{"compound": "gaseous HfCl2(OH)2", "system": "name: dichlorodihydroxohafnium", "method": "ωB97X-D3(BJ)", "Hirshfeld charge of the hafnium atom [e]": 0.78, "Hirshfeld charge per Cl atom [e]": -0.22, "charge on each hydroxyl ligand (Hirshfeld) [e]": -0.17}
{"compound": "gaseous HfCl2Br2", "system": "name: dibromodichlorohafnium", "method": "ωB97X-D3(BJ)", "Hirshfeld charge of the hafnium atom [e]": 0.59, "Hirshfeld charge per Cl atom [e]": -0.16, "Hirshfeld charge per Br atom [e]": -0.14}